First-principles data

1. monoclinic K2IrO4 in C2/m: DFT-r2SCAN volume 14.7 Å³/atom
2. YNbSi in P4/nmm: r²SCAN+SOC volume 20.8 Å³/atom
3. BaNiSn2 in R-3m: DFT-PBEsol volume 26.2 Å³/atom
4. Zr2Fe8Si3Ge in Amm2: DFT-HSE06 (remark: doubtful) volume 14.2 Å³/atom
5. triclinic Tl5In3Zr2Te8 in P1: DFT-PBEsol volume 31.0 Å³/atom
6. monoclinic TaWMo3 in Cm: DFT-r2SCAN volume 16.2 Å³/atom
7. monoclinic VSCl in C2/m: rVV10 volume 18.9 Å³/atom
8. monoclinic Ag3In2GaSe6 in C2/m: DFT-PBEsol volume 21.0 Å³/atom